Computed values

Q: What does r²SCAN+U give for Cs2 F12 Li1 V3 [R$\bar{3}$, #148]?
A: The gap slope with pressure is -9.2 meV/GPa, the calculated gap slope with log volume is 0.42 eV, the calculated least direct gap slope with log volume is 0.26 eV, the log moment slope with log volume is 0.02 and the hydrostatic bulk modulus is 45.3 GPa.

Task: estimate the DFT-r2SCAN result for Ca1 Ge1 Rh2 Si1 [I4mm, #107] (remark: metallic, and in good metals electrons carry most of the heat).
Answer: bulk over shear modulus 1.65, longitudinal sound speed 5.72 km/s, transverse sound speed 3.31 km/s, mean sound speed 3.68 km/s, Debye temperature 424 K and minimum lattice thermal conductivity 1.0 W/(m K)

Q: What does r²SCAN+rVV10 shifted to the HSE06 gap give for BaLaSe2F [P4/nmm]?
A: The refractive index at 589 nm (across c) is 2.38 and the refractive index at 589 nm (along c) is 2.54.

Q: What does r²SCAN+rVV10 give for Cd1 Fr1 Te3 Yb1 [Cmcm, #63]?
A: The formation energy is -1.2 eV per atom.

Task: estimate the DFT-r2SCAN result for Co2 Cu1 Pt9 [P4/mmm, #123].
Answer: volume 14 Å³ per atom

Task: estimate the DFT-HSE06 result for Rb4SrBr6 [R-3c].
Answer: calculated least direct gap 5.50 eV, calculated band gap with spin-orbit coupling 5.33 eV and calculated least direct gap with spin-orbit coupling 5.33 eV

Q: What does DFT-r2SCAN give for Ca2 Cu1 Ga3 [Cm, #8]?
A: The bulk modulus is 60 GPa.

Task: estimate the DFT-r2SCAN result for Ga1 Ge1 Ni2 [P2$_1$, #4].
Answer: interband ε2 (3 eV) 13 and interband ε2 (5 eV) 15

Q: What does DFT-r2SCAN give for Ca1 P2 Rh2 [P3$_2$21, #154]?
A: The hole mass (in the ab plane) is 1.5 m_e and the hole mass (along c) is 0.66 m_e.

Q: What does DFT-r2SCAN give for H7 K2 Ta1 [C2/c, #15]?
A: The formation energy is -0.3 eV per atom.

Q: What does DFT-r2SCAN give for Sn1 Zr1 [Pnma, #62]?
A: The states at the Fermi level is 0.20 per eV per atom.

Q: What does DFT-r2SCAN give for Hf1 Mg1 [P$\bar{3}$m1, #164]?
A: The states at Fermi level with spin-orbit coupling is 0.55 per eV per atom and the cohesive energy with spin-orbit coupling is 3.83 eV/atom.

Q: What does DFT-r2SCAN give for Y2RhCu3Ge4 [P-4m2]?
A: The states at the Fermi level is 0.43 per eV per atom.

Q: What does DFT-r2SCAN give for Ge2 Mg6 Sr1 [P4/mmm, #123]?
A: The nearest neighbours (Ge–Ge) is 2.64 Å, the nearest neighbours (Mg–Ge) is 2.75 Å, the nearest neighbours (Mg–Mg) is 3.16 Å and the nearest neighbours (Sr–Ge) is 3.42 Å.

Task: estimate the DFT-r2SCAN result for Be3 Ga2 Nb3 [Cmcm, #63].
Answer: reflectance (450 nm) 46 %, reflectance (550 nm) 49 %, reflectance (633 nm) 50 % and reflectance (650 nm) 50 %

Q: What does r²SCAN+U+rVV10 give for C$_{12}$H$_{18}$Dy$_2$N$_2$NiO$_{20}$ [P$\bar{1}$, #2]?
A: The other spins edge below the valence band top is 0.55 eV and the other spins edge above the conduction band bottom is 0.00 eV.

Task: estimate the DFT-r2SCAN result for La2 Pd3 Zn6 [P$\bar{6}$2m, #189] (remark: metallic, and in good metals electrons carry most of the heat).
Answer: bulk over shear modulus 4.01, longitudinal sound speed 3.74 km/s, transverse sound speed 1.62 km/s, mean sound speed 1.83 km/s, Debye temperature 204 K and minimum lattice thermal conductivity 0.54 W/(m K)

Task: estimate the r²SCAN+U+rVV10 result for Fe(NO$_3$)$_3$·5H$_2$O [P$\bar{1}$, #2].
Answer: mean spins with what they induce (Fe) 5 μB

Q: What does DFT-r2SCAN give for Cu1 Rh9 W2 [P4/mmm, #123]?
A: The states at the Fermi level per eV per atom of its element (W 5d) is 0.35, the states at the Fermi level per eV per atom of its element (Rh 4d) is 0.61 and the states at the Fermi level per eV per atom of its element (Cu 3d) is 0.30.

Q: What does DFT-r2SCAN give for Ir1 Sn1 Ti1 [Cm, #8]?
A: The volume is 19 Å³ per atom.

Q: What does DFT-r2SCAN give for MgPtCuGa [F-43m]?
A: The states at the Fermi level is 0.28 per eV per atom.

Task: estimate the DFT-r2SCAN result for BaPd2Al [Pmmn].
Answer: mean Bader charge (Ba) 1.26 e, mean Bader charge (Pd) -1.36 e and mean Bader charge (Al) 1.46 e

Task: estimate the DFT-r2SCAN result for C2 Cl2 O4 Pb2 [C2/m, #12].
Answer: nearest neighbours (C–O) 1.26 Å, nearest neighbours (Pb–O) 2.50 Å and nearest neighbours (Pb–Cl) 3.01 Å

Q: What does DFT-r2SCAN give for Fe3 Mg1 Rh4 [Pmmm, #47]?
A: The calculated band gap is 0.0 eV.

Q: What does r²SCAN+rVV10 give for C$_{14}$H$_{14}$N$_2$Na$_2$O$_5$ [Pc, #7]?
A: The elastic constant (C11) is 37.5 GPa, the elastic constant (C12) is 10.4 GPa, the elastic constant (C13) is 12.5 GPa, the elastic constant (C22) is 31.1 GPa, the elastic constant (C23) is 14.0 GPa and the elastic constant (C33) is 25.1 GPa.

Task: estimate the DFT-r2SCAN result for Cu3 Ga4 Ir1 La2 [P$\bar{4}$m2, #115].
Answer: calculated band gap 0.0 eV

Q: What does r²SCAN+U+rVV10 give for CrCl3·6H2O [R-3c]?
A: The calculated band gap is 3.9 eV.

Q: What does DFT-r2SCAN give for V2RhIr [Amm2]?
A: The elastic constant (C11) is 451 GPa, the elastic constant (C12) is 151 GPa, the elastic constant (C13) is 148 GPa, the elastic constant (C22) is 409 GPa, the elastic constant (C23) is 210 GPa and the elastic constant (C33) is 392 GPa.

Q: What does DFT-r2SCAN give for ScHfSnC [P63mc]?
A: The unscreened plasma energy of free electrons is 3.89 eV, the least unscreened plasma energy over polarisations is 1.42 eV, the lowest plasmon is 15.60 eV, the sunlight absorbed by an opaque piece is 46 %, the daylight through a 10 nm film is 27 % and the width of hyperbolic range is 0.06 eV.

Q: What does DFT-r2SCAN give for Ca1 Mg4 [Immm, #71]?
A: The mean Bader charge (Ca) is 1.21 e and the mean Bader charge (Mg) is -0.22 e.

Q: What does DFT-r2SCAN give for Ba2 Hf1 S6 Ta1 [R$\bar{3}$m, #166]?
A: The sunlight absorbed by an opaque piece is 71 %, the daylight through a 10 nm film is 53 %, the width of hyperbolic range is 0.00 eV and the mean interband ε2 from 800 to 2500 nm is 6.8.

Q: What does DFT-r2SCAN give for Hf2 Si4 Zr3 [P2$_1$/c, #14]?
A: The resistivity times mean free path along worst axis is 25.5 ×10⁻¹⁶ Ω m².